Crystal	Space group	Case	Theory	Remark	Result
tetragonal La$_2$CuZn$_4$Al$_3$	P$\bar{4}$m2	cadmium dopant on an aluminum site (Cd$_{\mathrm{Al}}$) (4-fold site), x_Cd = 6.67%	r2SCAN meta-GGA	-	average DOS within approximately ±0.4 eV of the Fermi level 0.433 states/eV per atom
tetragonal CrPt$_6$Ga	P4/mmm	cadmium dopant on a gallium site (Cd$_{\mathrm{Ga}}$), 1 in every 4 substituted	BEEF-vdW	-	average DOS within approximately ±0.4 eV of the Fermi level 0.956 states/eV per atom; spin polarization near E$_F$ 40.30 %; net μ$_{spin}$ per cell 10.28 μ_B; maximum local spin moment 2.804 μ_B
hexagonal Y$_2$RuFe$_3$	P6$_3$/mmc	zirconium dopant on an yttrium site (Zr$_{\mathrm{Y}}$), x_Zr = 25%	r2SCAN meta-GGA	-	average DOS within approximately ±0.4 eV of the Fermi level 0.646 states/eV per atom; spin polarization near E$_F$ -35.81 %; net μ$_{spin}$ per cell 13.11 μ_B; maximum local spin moment 2.772 μ_B
rhombohedral VCo$_2$Si$_3$	R3m	-	AM05	-	average DOS within approximately ±0.4 eV of the Fermi level 0.501 states/eV per atom
Al	I4/mmm	-	r2SCAN meta-GGA	-	average DOS within approximately ±0.4 eV of the Fermi level 0.353 states/eV per atom
L10 NiFe	P4/mmm	Re substituting for Ni, 1 in 16	r2SCAN+rVV10	doubtful	average DOS within approximately ±0.4 eV of the Fermi level 0.647 states/eV per atom; spin polarization near E$_F$ -45.91 %; net μ$_{spin}$ per cell 53.39 μ_B; maximum local spin moment 2.926 μ_B
tetragonal Zr$_2$Pd$_9$Ge	P4/mmm	neutral zirconium-on-palladium antisite (Zr$_{\mathrm{Pd}}$) (site 4 of 4), 24-atom simulation cell	HSE06 hybrid DFT	-	average DOS within approximately ±0.4 eV of the Fermi level 0.268 states/eV per atom
tetragonal LaGa$_6$	P4/nbm	germanium dopant on a gallium site (Ge$_{\mathrm{Ga}}$) (5-fold site), 1 in every 24 substituted	r2SCAN+SOC	-	average DOS within approximately ±0.4 eV of the Fermi level 0.218 states/eV per atom
tetragonal Ba$_3$Ta$_2$O$_7$	I4/mmm	yttrium dopant on a tantalum site (Y$_{\mathrm{Ta}}$), 1 in every 4 substituted	HSE06 hybrid DFT	-	average DOS within approximately ±0.4 eV of the Fermi level 0.222 states/eV per atom
cubic perovskite BaNbO$_3$	-	antimony dopant on a niobium site (Sb$_{\mathrm{Nb}}$), 1 in every 7 substituted	r2SCAN meta-GGA	-	average DOS within approximately ±0.4 eV of the Fermi level 0.222 states/eV per atom
rhombohedral La$_3$BiO	R$\bar{3}$m	-	DFT (PBEsol)	-	average DOS within approximately ±0.4 eV of the Fermi level 1.038 states/eV per atom
cubic V$_6$IrAl	Pm$\bar{3}$	neutral vanadium-on-iridium antisite, 32-atom simulation cell	DFT-LDA	-	average DOS within approximately ±0.4 eV of the Fermi level 0.990 states/eV per atom
NbW3S6Se2	Imm2	Mo substituting for W (next to 6 S), 1 in 6	r2SCAN+D3(BJ)	-	average DOS within approximately ±0.4 eV of the Fermi level 0.257 states/eV per atom
CaPtPdIn	F-43m	Cd substituting for Ca, 1 in 8	HSE06 hybrid DFT	-	average DOS within approximately ±0.4 eV of the Fermi level 0.367 states/eV per atom
CaIrPtSi2	P4/nmm	-	DFT (PBEsol)	-	average DOS within approximately ±0.4 eV of the Fermi level 0.367 states/eV per atom
monoclinic HfTi$_3$VN$_5$	Cm	neutral vanadium-on-titanium antisite (site 3 of 3), 30-atom simulation cell	r2SCAN meta-GGA	-	average DOS within approximately ±0.4 eV of the Fermi level 0.400 states/eV per atom
monoclinic ScBiS$_2$	C2/c	-	HSEsol	-	average DOS within approximately ±0.4 eV of the Fermi level 0.121 states/eV per atom
HfZrSnN	P-6m2	neutral Sn-on-Zr antisite, 32-atom cell	HSE06 hybrid DFT	-	average DOS within approximately ±0.4 eV of the Fermi level 0.354 states/eV per atom
Ag7In	Fm-3m	Al substituting for In, 1 in 4	BEEF-vdW	-	average DOS within approximately ±0.4 eV of the Fermi level 0.245 states/eV per atom
GeSi13C2	Cm	-	SG4	-	average DOS within approximately ±0.4 eV of the Fermi level 0.129 states/eV per atom
BaAgAlGaSn	C2	-	r2SCAN meta-GGA	-	average DOS within approximately ±0.4 eV of the Fermi level 0.335 states/eV per atom; energy of mixing ΔE$_{mix}$ (reference states: BaAgAlGa$_2$ and BaAgAlSn$_2$, both in space group Imm2) -16.43 meV per atom
Ti$_2$GaN MAX phase	-	cadmium dopant on a gallium site (Cd$_{\mathrm{Ga}}$), 1 in every 8 substituted	DFT (PBEsol)	-	average DOS within approximately ±0.4 eV of the Fermi level 0.434 states/eV per atom
monoclinic Ti$_2$NbGe	P2$_1$/m	-	r2SCAN meta-GGA	-	average DOS within approximately ±0.4 eV of the Fermi level 0.774 states/eV per atom; energy of mixing ΔE$_{mix}$ (reference states: Ti$_3$Ge and Nb$_3$Ge, both in space group Cmcm) 12.42 meV per atom
tetragonal SrTiPt$_2$Al	I$\bar{4}$m2	-	r2SCAN+SOC	-	average DOS within approximately ±0.4 eV of the Fermi level 0.823 states/eV per atom